Simulation summary

* (10-1) monoclinic WCsCl6 surface (C2/c, #15), outermost layer Cl, subsurface Cl and Cl, from the bulk band edges: r2SCAN+U+rVV10 CBM depth below vacuum 5.4 eV
* (10-10) trigonal Ag2CaBaSb2 surface (P-3m1, #164), outermost layer AgSb, subsurface BaCa: r2SCAN+rVV10 vertical relaxation of surface silver (negative towards the centre of the slab) -0.28 Å, vertical relaxation of surface antimony (negative towards the centre of the slab) 0.02 Å